Computed values

CsRbK4Br6 (C2/m) | PBEsol | average electron effective mass 0.37 mₑ
GeAs2Te4 (R-3m), sheet, 1 layer | HISS | average electron effective mass 0.07 mₑ
MoTe2 (P-6m2), sheet, 2 layers | r²SCAN+rVV10 | average electron effective mass 0.53 mₑ
Fe4TeSe3S4 (Cm) | PBEsol (remark: doubtful: the gap is so narrow that the bands may be inverted) | average electron effective mass 1.64 mₑ
NaO12Sr4Ta3 (#229) | r²SCAN+rVV10 | average electron effective mass 0.75 mₑ
AlCuSeTe (#9) | WC | average electron effective mass 0.12 mₑ
LiTlCl4 (C2/m) | rVV10 | average electron effective mass 0.45 mₑ
Pb3S2Se (#11) | MGGAC (remark: doubtful) | average electron effective mass 0.18 mₑ
Ge4SSeTe2 (#8) | LDA (remark: doubtful: the gap is so narrow that the bands may be inverted) | average electron effective mass 0.27 mₑ
AuCl4K5 (#12) | PBEsol (remark: doubtful) | average electron effective mass 0.84 mₑ
Ba3O8Sn2Sr (#38) | PBEsol | average electron effective mass 0.37 mₑ
Ge6Mg5O24Zn7 (#1) | PBEsol+D3(BJ) | average electron effective mass 0.33 mₑ
O8Re2V (#164) | r²SCAN+rVV10 (remark: doubtful: the gap is so narrow that the bands may be inverted) | average electron effective mass 1.30 mₑ
Cl2FRb (#123) | PBEsol | average electron effective mass 0.46 mₑ
HfSe4Te (#10), two-dimensional (2D) nanosheet, 1 ML | LAK (remark: doubtful) | average electron effective mass 0.17 mₑ
GeOs2Si (#4) | TPSS (remark: doubtful) | average electron effective mass 1.37 mₑ
Al2Cu4GaInS8 (#38) | SCAN | average electron effective mass 0.22 mₑ
Cd8O2SeS5 (Pm) | PBEsol | average electron effective mass 0.08 mₑ
O16Pt4S3Se (#44) | r2SCAN | average electron effective mass 0.65 mₑ
BaO3Sb (#12) | rVV10 (remark: doubtful) | average electron effective mass 0.28 mₑ
Bi2CdMg3Sb2Sr2 (#8) | PBEsol (remark: doubtful) | average electron effective mass 0.20 mₑ
Al3InSb4 (#1) | r2SCAN (remark: doubtful) | average electron effective mass 0.20 mₑ
In2Al3PAs4 (Cm) | PBEsol | average electron effective mass 0.08 mₑ
AgScSe3Sr (#63) | r²SCAN+rVV10 | average electron effective mass 0.77 mₑ
Bi3Sb3S4Te5 (P1), sheet, 2 layers | r²SCAN+D3(BJ) | average electron effective mass 0.16 mₑ
AsGa2In3Sb4 (#8) | HSE06 | average electron effective mass 0.02 mₑ
scandium oxybromide (#59) | r²SCAN+D3(BJ)-ATM (remark: doubtful) | average electron effective mass 1.62 mₑ
N4O2ScTa2Y (#8) | PBEsol | average electron effective mass 0.37 mₑ
Cl2FK (#123) | r2SCAN | average electron effective mass 0.57 mₑ
Pb5MgTeSe3S2 (I4mm) | N12 | average electron effective mass 0.14 mₑ
Sb2S3 (P-1), sheet, 1 layer | rVV10 | average electron effective mass 0.54 mₑ
C3Ge5 (#121) | TASK | average electron effective mass 0.15 mₑ